Computed values

Crystal & Symmetry & System & Functional & Result \\
\hline
GaAlSb2 & Pmc21 & (010) surface, 15.0 Å film & DFT (PBEsol) & ionization potential 4.6 eV \\
CdHgZn2S4 & P3m1 & neutral Cd-on-Hg antisite, 32-atom cell & DFT (PBEsol) & mean outward shift of the defect site's first shell of neighbours -0.024 Å; largest shift of a host atom 0.044 Å \\
intermetallic CoAgAl & P3m1 & - & DFT (PBE) & volume 15 Å³ per atom \\
ordered Zr0.5Ti0.5O2 & I-4m2 & (100) slab, 3.9 Å thick & DFT (PBE) & electron affinity 3.6 eV \\